Calculated properties

[HSE06 ΔSCF on r²SCAN geometries] indium gallium zinc oxide (InGaZnO4) (space group P2/m, No. 10), complex of aluminum replacing gallium and magnesium replacing zinc, Ga and Zn ordered in rows, charge 0, atom: Al with 5 O at 1.80 to 2.08 Å, part of the defect (remark: such values missed their lab check, which had only other elements): Al 2p core-level binding energy shift relative to substitutional Al on the Ga site in charge state 0 = -0.02 eV